DFT results

With r2SCAN+rVV10, we obtain for a C atom (in CO; bonded to O, and to Ir of the surface; one of 2 alike) of reacted Mo(CO)6 (split into C4MoO4 (on Ir) and 2 × CO (on Ir)) on pristine iridium (111) substrate (surface concentration Γ = 0.98 nm⁻²) (remark: other products may be lower) a bond length d(C-O) of 1.15 Å, an adsorbate–substrate bond distance d(C–Ir) of 1.84 Å and a vertical distance above the highest heavy atom of the adsorbate-free surface of 2.0 Å.

Calculations on a C atom (in C5H7O2; bonded to O and 2 C; one of 2 alike) of reacted acetylacetone (enol) (split into C5H7O2 (on Hf) and H (on O)) on hydroxylated monoclinic HfO2(-111) surface (2.3 terminal OH/nm², 2.3 bridging OH/nm²) (surface concentration Γ = 0.76 nm⁻²) with r2SCAN+rVV10 (remark: other products may be lower) yield a bond length d(C-O) of 1.28 Å, a shortest C–C bond of 1.40 Å, a largest bond length d(C–C) of 1.50 Å and a vertical distance above the highest heavy atom of the adsorbate-free surface of 1.4 Å.